- low quartz (silicon dioxide), vacant Si site, spin-polarized, total moment 1 μB at charge state -1 and 0 μB at charge state -2, not the lowest-energy structure but a metastable one at charge state -2: DD-r2SCAN (remark: one charge is never the lowest (negative U)) transition level above valence band (-1/-2) 6.32 eV, transition level below conduction band (-1/-2) 4.26 eV
- OH⁻ attack on a Ga(OH)2(H2O)-NHGa(OH)2(H2O) cluster representing GaN with Ga–N bond rupture in aqueous medium, hydrolysis reaction, 3 additional explicit waters, etchant concentration 1 mol/L: ωB97M-V/SMD//B3LYP-D4 (remark: this method missed its lab check; the change with temperature is unreliable; the metal has fewer neighbors than in many solids, so may react far more easily than its film; the metal may hold too few waters; ωB97M-V's barriers on metals are below measured ones; forms with a further bridge, which can be much lower, were left out) Gibbs energy barrier at 80 °C (largest rise from the reactants or any minimum reached first) 63.3 kJ/mol, log10 of the Eyring rate per bond in s⁻¹ (80 °C, 1 mol/L of etchant) 3.5
- otherwise H-saturated Si(001)(2×1), reaction Ge2H6(g) → GeH3* + GeH3* (dissociative adsorption) at the two atoms of one dimer (bare Si and bare Si), surface cell area 2.36 nm²: RPBE//r2SCAN+rVV10 (remark: not checked against measurements) adsorption energy before reaction (negative if bound) 0.23 eV, reaction energy (from the separated reactants to the product) -1.87 eV
- isolated slab with 6 metal-atom layers built from bulk P42/nmc HfO2 in the (112) orientation, Miller indices referred to a 3.6 × 3.6 × 5.2 Å cell, clean surface, symmetry-constrained: r2SCAN+rVV10 (remark: not checked against measurements; keeps its phase only while its symmetry is held; the k-mesh can miss a band edge) ionisation energy (mean of both faces) 5.51 eV, electron affinity (mean of both faces) 1.47 eV, theoretical band gap (counting any surface states) 4.04 eV
- Ce-doped t-Hf0.25Zr0.75O2 (P42/nmc, 6.25% Ce on cation sites), unstressed, disorder represented by a single Zr23Hf7Ce2O64 quasirandom cell: r2SCAN+rVV10 mean Born effective charge of Ce 5.39 e, mean Born effective charge of Zr 5.46 e, mean Born effective charge of Hf 5.37 e, mean Born effective charge of O -2.72 e
- electron-attachment-induced cleavage of vapor-phase InCl2I into neutral InCl2 and the atomic iodine anion: PBE0-D3(BJ)//ωB97X-D3(BJ) (remark: not checked against measurements) thermochemical threshold energy at 0 K -0.37 eV
- Y–O bond scission in YCl2(H2O)-OY(OH)2(H2O), a molecular model of Y2O3, via acidic hydrolysis with H3O⁺ in water, hydrolysis reaction, 3 additional explicit waters, etchant concentration 1 mol/L: PBE0-D3(BJ)/SMD//B3LYP-D4 (remark: this method missed its lab check; includes the metal's uptake of water; the metal may hold too few waters; forms with a further bridge, which can be much lower, were left out) Gibbs energy of the reactant complex relative to the separated reactants (25 °C) -135.7 kJ/mol, Gibbs energy of the transition state relative to the separated reactants (Y-O breaks, 25 °C) -85.9 kJ/mol, Gibbs energy of the product complex relative to the separated reactants (25 °C) -90.1 kJ/mol
- bare cubic TaN(100), distorted versus amorphous Si3N4 with 4.3 NH2 and 4.3 NH per nm², initial uptake of MoF6 with no inhibitor, p_precursor = 10 Pa: transition-state theory on optB88-vdW//r2SCAN+rVV10 (no better than guessing on published processes) (remark: r2SCAN+rVV10 missed its lab check on sticking probabilities; first steps on ideal surfaces, not a film's selectivity; one patch of a glass that a learned potential made; the slab has a lower form; this approach missed its lab check on selectivity; uptake on TaN(100) may be too high) log10 of the uptake rate on TaN(100) over that on Si3N4 (250 °C) 0.5, log10 of the uptake rate on TaN(100) over that on Si3N4 (400 °C) 1.8
- hydroxyl-terminated α-Al2O3(0001) (15.3 μ-OH/nm²), band of the bend of OH bonded to two Al (mixed with the symmetric N-C stretch of CH3 bonded to N; rock of CH3 bonded to N; the higher in wavenumber of 2 such; 2 modes per cell) at the reacting site after the step O-H* + SiMe2(NMe2)2 → O-SiMe2(NMe2)* + HNMe2, 1.4 nm² supercell: r2SCAN+rVV10 (remark: the product may have lower forms) share of the named motion in the band 49 %
- zinc-blende InSb [F-43m], Si on Sb's site, in the growth that favours it most, with chemical potentials relative to the elements of 0 eV for Si and -0.41 eV for Sb: r2SCAN+rVV10 with HSE06 band edges + a hydrogenic model with r2SCAN's band mass (remark: an unsure finite-size correction; not checked against measurements) formation energy with Fermi level at valence band top (charge 0) 0.95 eV
- rhombohedral ZnInGaO4 (indium gallium zinc oxide) [R3m, #160], Zr replacing Zn, modeled as ordered, q = +2 defects at 1E20/cm³, 300 K, single-mode relaxation-time approximation, no phonon scattering by electrons or holes: HSE06 (partly with r2SCAN force constants) + T-matrix and Boltzmann transport (remark: the same calculation in r2SCAN missed its lab check on dopants that give free carriers; the defect's scattering is probably a little low; the real, disordered material conducts heat much less well) phonon frequency (below which 50% of the heat is carried) 1.7 THz, phonon mean free path (below which 50% of the heat is carried) 220 nm
- aqueous species Hf(C4H4O6)(H2O)6²⁺, square antiprismatic, singlet, ligand bound by 1 alcohol O and 1 carboxyl O, protonated at alcohol O and carboxyl O; ligand, in any protonation state: L-tartrate: ωB97M-V/SMD//B3LYP-D4 with 12 explicit outer waters total intrinsic atomic orbital charge on the outer waters 0.71 e